DFT results

With r2SCAN meta-GGA, we obtain for a Sn-on-Bi substitution in Hf₃Zr₃ZnBi₂ (space group P31m, #157) (substituted fraction x = 1/12) a substitution energy E_sub of -0.3 eV.
Calculations on a Zr-on-K substitution in rhombohedral potassium niobium oxide (substituted fraction x = 1/7) with r2SCAN meta-GGA yield a substitution energy E_sub of 0.0 eV.
Calculations on a Zr-on-Hf substitution in HfTiGe (space group P4/nmm, #129) (substituted fraction x = 1/8) with DFT (PBEsol) yield a substitution energy E_sub of -0.2 eV.
Calculations on a Hf-on-Nb substitution in Ta₄NbW₅ (space group P4/mmm, #123) (substituted fraction x = 1/4) with DFT (PBEsol) yield a substitution energy E_sub of 0.6 eV.
Calculations on a Cu-on-Au substitution (5-fold site) in YAu₂Al₄Si (space group P4/nmm, #129) (substituted fraction x = 1/8) with r2SCAN meta-GGA yield a substitution energy E_sub of 0.8 eV.
With DFT (PBEsol), we obtain for a Pd-on-Mg substitution in layered hexagonal MgMoN₂ (substituted fraction x = 1/8) a substitution energy E_sub of 5.1 eV.
With DFT (PBEsol), we obtain for a Cr-on-Pd substitution in cubic palladium diselenide (substituted fraction x = 1/8) a substitution energy E_sub of -0.3 eV.
With r2SCAN meta-GGA, we obtain for Lu substituting for Ta in Ta2GaC MAX phase (space group P63/mmc) (1 in 16) a substitution energy E_sub of -0.3 eV.
Calculations on a Sc-on-Mg substitution in AlB2-type magnesium diboride (substituted fraction x = 1/24) with r2SCAN+SOC (remark: doubtful: it includes the strain energy of another functional's geometry) yield a substitution energy E_sub of -2.2 eV.
Calculations on a Nb-on-Mo substitution in Ti₂Mo₂Rh (space group I4/mmm, #139) (substituted fraction x = 1/10) with DFT (PBEsol) yield a substitution energy E_sub of 0.2 eV.
With PBEsol+D3(BJ), we obtain for a Se-on-S substitution (site 2 of 3) in Rb₂Ag₄S₃ (space group C2/m, #12) (substituted fraction x = 1/12) (remark: doubtful: it includes the strain energy of another functional's geometry) a substitution energy E_sub of 0.3 eV.
Calculations on an In-on-Ga substitution in Sc₂ZnGa (space group P4/mmm, #123) (substituted fraction x = 1/8) with PET-OMat-S (machine-learned potential) yield a substitution energy E_sub of 0.5 eV.
Calculations on a S-on-Cl substitution (4-fold site) in RbLiCl₂ (space group Cmcm, #63) (substituted fraction x = 1/24) with r2SCAN+rVV10 yield a substitution energy E_sub of 3.3 eV.
Calculations on Ti substituting for Sc in ScIn2N3 (space group P-3m1) (1 in 4) with DFT (PBEsol) yield a substitution energy E_sub of 1.6 eV.
Calculations on a Sb-on-Cd substitution in K₂BaCd₂Te₄ (space group P1̄, #2) (substituted fraction x = 1/6) with r2SCAN meta-GGA yield a substitution energy E_sub of 2.0 eV.
Calculations on an Ag-on-Zn substitution in Sc₄Ir₂PdZn (space group R3̄m, #166) (substituted fraction x = 1/4) with DFT-LDA (remark: doubtful: it includes the strain energy of another functional's geometry) yield a substitution energy E_sub of 0.1 eV.